Computed values

r²SCAN predicts that Zn₂CuTa (space group P4mm, No. 99) has a density of states within about 0.2 eV of the Fermi level of 0.378 states/eV per atom and a mean Fermi velocity of 6.869 10⁵ m/s. GGA-PBEsol predicts that the (110) surface of Hf2CN (space group P4/nmm) (11.4 Å film) has a density of states within about 0.2 eV of the Fermi level of 0.190 states/eV per atom. rev-vdW-DF2 predicts that a 2D form of TiHf₂Se₄Te₂ (space group C2/m, No. 12) (2-layer-thick film) has a density of states within about 0.2 eV of the Fermi level of 0.261 states/eV per atom. GGA-PBEsol gives Pd₂TiHf₃(110) surface (space group P4mm, No. 99) (4.6 Å thin film) a density of states within about 0.2 eV of the Fermi level of 1.145 states/eV per atom. r²SCAN+SOC predicts that SnZnYb(101̄0) surface (space group P6₃mc, No. 186) (15.9 Å thin film) (remark: doubtful) has a density of states within about 0.2 eV of the Fermi level of 4.190 states/eV per atom. HISS+SOC predicts that K2IrBr6 (space group Fm-3m) has a density of states within about 0.2 eV of the Fermi level of 0.496 states/eV per atom. rev-vdW-DF2 predicts that a (110) film of WCu4Al3 (about 8 Å thick) has a density of states within about 0.2 eV of the Fermi level of 0.247 states/eV per atom. HSE predicts that In₈Au(100) surface (space group I4/mmm, No. 139) (4.9 Å thin film) (remark: doubtful) has a density of states within about 0.2 eV of the Fermi level of 0.654 states/eV per atom. GGA-PBEsol gives Ho2PdZn (space group P4/mmm) a density of states within about 0.2 eV of the Fermi level of 3.750 states/eV per atom, a mean Fermi velocity of 0.997 10⁵ m/s, a spin polarisation near the Fermi level of -82.04 % and a largest spin moment on one atom of 3.520 μB. r²SCAN predicts that Al₂Pd₃Hf(101̄0) surface (space group P3̄m1, No. 164) (7.7 Å thin film) has a density of states within about 0.2 eV of the Fermi level of 0.515 states/eV per atom. GGA-PBEsol gives Ga₅Cu₂Ba(010) surface (space group Immm, No. 71) (14.2 Å thin film) a density of states within about 0.2 eV of the Fermi level of 0.300 states/eV per atom. HSE gives FeSrN₂(010) surface (space group P2₁/c, No. 14) (15.3 Å thin film) a density of states within about 0.2 eV of the Fermi level of 0.144 states/eV per atom. GGA-PBEsol predicts that a (010) film of TaPd6Cu5 (about 12 Å thick ({110} on the underlying tetragonal axes), with Ag for the outermost Cu) has a density of states within about 0.2 eV of the Fermi level of 0.318 states/eV per atom. r²SCAN+SOC gives MoTiC(112̄0) surface (space group R3m, No. 160) (7.5 Å thin film) (remark: doubtful: the cells may differ in a second way, such as a distortion that only some of them made, so their differences needn't come from the stated change) a density of states within about 0.2 eV of the Fermi level of 0.720 states/eV per atom. r²SCAN+SOC predicts that Ag₂PdY₃(112̄0) surface (space group P3̄m1, No. 164) (10.0 Å thin film) has a density of states within about 0.2 eV of the Fermi level of 0.801 states/eV per atom. vdW-DF2 predicts that Bi₂Ti₆N(0001) surface (space group P3̄m1, No. 164) (14.4 Å thin film) has a density of states within about 0.2 eV of the Fermi level of 1.304 states/eV per atom. N12 predicts that InIr₄Y₅(110) surface (space group P4/mmm, No. 123) (7.1 Å thin film) (remark: doubtful) has a density of states within about 0.2 eV of the Fermi level of 0.548 states/eV per atom. GGA-PBEsol predicts that Ti₄HfC₂N₃(110) surface (space group I4mm, No. 107) (6.5 Å thin film) has a density of states within about 0.2 eV of the Fermi level of 0.273 states/eV per atom. LDA predicts that the (100) surface of Sc3Pt2Al (space group Immm) (5.3 Å film) has a density of states within about 0.2 eV of the Fermi level of 0.875 states/eV per atom. LDA gives U₂PN₂(112̄0) surface (space group P3̄m1, No. 164) (5.6 Å thin film) a density of states within about 0.2 eV of the Fermi level of 1.983 states/eV per atom, a spin polarisation near the Fermi level of 73.43 % and a largest spin moment on one atom of 0.992 μB. HSE12s+SOC predicts that L21 CuNi₂Sb has a density of states within about 0.2 eV of the Fermi level of 0.318 states/eV per atom and a mean Fermi velocity of 9.897 10⁵ m/s. r²SCAN+SOC gives AlIr₂TiY (space group I4̄m2, No. 119) a density of states within about 0.2 eV of the Fermi level of 0.651 states/eV per atom. GGA-PBEsol predicts that a film, in (0001) orientation, of Sn₃Ba (≈8 Å thick, Sn → Pb substitution at the outermost Sn sites) (remark: doubtful) has a density of states within about 0.2 eV of the Fermi level of 0.671 states/eV per atom. r²SCAN gives WNb₂TaC₄ (space group R3m, No. 160) a density of states within about 0.2 eV of the Fermi level of 0.336 states/eV per atom.